Calculated properties

According to GGA-PBE, a neutral copper monovacancy (V_Cu) (site 1 of 2) in TiRhCu2Al8 [P422] (supercell size: 24 atoms) has a density of states within about 0.4 eV of the Fermi level of 0.503 states/eV per atom.